Computed values

[r²SCAN] Ga3AlP4 (space group P-43m), Ga-site vanadium, ordered phase of the alloy: shortest V–P bond length, q = +1 = 2.34 Å, off-center displacement of V (charge state +1) = 0.01 Å, shortest V–P bond length, q = 0 = 2.38 Å, off-center displacement of V (charge state 0) = 0.01 Å, shortest V–P bond length, q = -1 = 2.40 Å, off-center displacement of V (charge state -1) = 0.13 Å